With PBEsol, we obtain for monoclinic Au2BaP2 (P2_1/m, #11) a min. optical phonon freq. at Γ (imag. as negative) of -26.88 1/cm.
With HSE06, we obtain for CaGeN (P4/nmm) (+3% uniaxial strain along [001]) a min. optical phonon freq. at Γ (imag. as negative) of 127.8 1/cm.
With PBEsol, we obtain for monoclinic Mg2Cd2SeS3 (C2, #5) a min. optical phonon freq. at Γ (imag. as negative) of 59.82 1/cm, an average ε_∞ of 5.255 and a mean long-wavelength refractive index of 2.292.
Calculations on In5AlN6 (Cmmm) with PET-OMat-S (machine-learned potential) yield a min. optical phonon freq. at Γ (imag. as negative) of -253.9 1/cm.
With PET-OMAD-S (machine-learned potential), we obtain for monoclinic Si2S3O (C2, #5) (+2% equibiaxial strain in (010)) a min. optical phonon freq. at Γ (imag. as negative) of 102.4 1/cm.
Calculations on ScSn (Cmcm) with BEEF-vdW yield a min. optical phonon freq. at Γ (imag. as negative) of 66.02 1/cm.
With PET-OMAD-S (machine-learned potential), we obtain for hexagonal InZnTi4O2 (P-6m2, #187) (-1.2% equibiaxial strain in (10-10)) a min. optical phonon freq. at Γ (imag. as negative) of 71.32 1/cm.
Calculations on CdZnTe2 (Pmc21) with PBEsol yield a min. optical phonon freq. at Γ (imag. as negative) of 29.57 1/cm.
Calculations on tetragonal PdWHf2 (P4/mmm, #123) with rev-vdW-DF2 yield a min. optical phonon freq. at Γ (imag. as negative) of 90.46 1/cm.
Calculations on tetragonal CuCo2W (I4/mmm, #139) (lattice fixed to that of WRh2Cu) with r²SCAN yield a min. optical phonon freq. at Γ (imag. as negative) of 123.4 1/cm.
With EAM (force field), we obtain for tetragonal AlCu2Ni (P4/mmm, #123) a min. optical phonon freq. at Γ (imag. as negative) of 132.2 1/cm.
With r²SCAN, we obtain for FeSi-type ruthenium monosilicide (uniaxial strain ∥ [110]: +1%, transverse dimensions constant) a min. optical phonon freq. at Γ (imag. as negative) of 164.7 1/cm.
With r²SCAN, we obtain for tetragonal ZrHf3Ge4Sb4 (I4mm, #107) (pressurized to 1 GPa) a min. optical phonon freq. at Γ (imag. as negative) of 89.09 1/cm.
Calculations on monoclinic In2O3 (indium oxide) (C2/m, #12) (ε_[100] = +1.5%, uniaxial) with PET-OMAD-S (machine-learned potential) yield a min. optical phonon freq. at Γ (imag. as negative) of 65.60 1/cm.
With PBEsol, we obtain for Lu2Ir3Ga (R-3m) a min. optical phonon freq. at Γ (imag. as negative) of 44.20 1/cm, an e-ph resistivity at 300 K (I ∥ ab) of 51.82 μΩ cm, a phonon-limited electrical resistivity ρ_c at 300 K of 19.01 μΩ cm, an electron-phonon mass enhancement parameter λ of 0.509 and a mean free path of electrons at 300 K of 4.294 nm.
Calculations on hcp iridium (P6_3/mmc, #194) (+1.2% equibiaxial strain in (11-20)) with PBEsol yield a min. optical phonon freq. at Γ (imag. as negative) of 119.9 1/cm.
With GAM, we obtain for cubic InCoRuSc (F-43m, #216) a min. optical phonon freq. at Γ (imag. as negative) of 161.5 1/cm.
With HSE06, we obtain for tetragonal NbZrAs (I4/mmm, #139) (+0.8% equibiaxial strain in (001)) a min. optical phonon freq. at Γ (imag. as negative) of 116.3 1/cm.
Calculations on tetragonal CdLi2SiSe4 (I-4, #82) with PET-MAD-S 1.6 (machine-learned potential) yield a min. optical phonon freq. at Γ (imag. as negative) of 59.65 1/cm.
With PBEsol, we obtain for trigonal HgLiCsF6 (P3m1, #156) a min. optical phonon freq. at Γ (imag. as negative) of -45.61 1/cm.
Calculations on SrMg2InAl (I4mm) with PBEsol yield a min. optical phonon freq. at Γ (imag. as negative) of 91.40 1/cm, an e-ph resistivity at 300 K (I ∥ ab) of 18.20 μΩ cm, a phonon-limited electrical resistivity ρ_c at 300 K of 16.75 μΩ cm, an electron-phonon mass enhancement parameter λ of 0.355 and a mean free path of electrons at 300 K of 9.117 nm.
Calculations on monoclinic Ga2Cu2Se3Te (C2, #5) (shear strain of +2.4% between the [100] and [010] directions) with HSE06 yield a min. optical phonon freq. at Γ (imag. as negative) of 61.52 1/cm.
Calculations on tetragonal CoSi2 (cobalt disilicide) (I4/mcm, #140) (pressurized to 4.5 GPa) with GFN1-xTB (tight binding) yield a min. optical phonon freq. at Γ (imag. as negative) of 86.45 1/cm.
With PBEsol, we obtain for orthorhombic MgZnBaTe3 (Cmcm, #63) a min. optical phonon freq. at Γ (imag. as negative) of -45.54 1/cm.
Calculations on CaNiPdSi2 (I-4m2) with r²SCAN yield a min. optical phonon freq. at Γ (imag. as negative) of 137.1 1/cm.
With vdW-DF-cx, we obtain for monoclinic SnIrSe4 (C2/m, #12) a min. optical phonon freq. at Γ (imag. as negative) of 66.73 1/cm.
With PBEsol, we obtain for tetragonal Mn2Sr2OTe2F2 (I4/mmm, #139) (ε_[110] = -0.5%, uniaxial) a min. optical phonon freq. at Γ (imag. as negative) of 56.91 1/cm.
Calculations on Ca4Zn (I4/m) (on the lattice of Sr4Zn) with PET-OMAD-S (machine-learned potential) yield a min. optical phonon freq. at Γ (imag. as negative) of 56.85 1/cm.
Calculations on cubic boron arsenide (F-43m, #216) (uniaxial strain ∥ [001]: +3%, transverse dimensions constant) with GFN1-xTB (tight binding) yield a min. optical phonon freq. at Γ (imag. as negative) of 674.4 1/cm.
With EAM (force field), we obtain for rhombohedral Au3Pt2 (R-3m, #166) a min. optical phonon freq. at Γ (imag. as negative) of 28.00 1/cm.
Calculations on hexagonal Ti3Ta2CN4 (P-6m2, #187) with PBEsol yield a min. optical phonon freq. at Γ (imag. as negative) of 88.71 1/cm.
With PBEsol, we obtain for monoclinic Tl2Li3Br5 (C2/m, #12) a min. optical phonon freq. at Γ (imag. as negative) of 29.95 1/cm, an average ε_∞ of 4.160 and a mean long-wavelength refractive index of 2.040.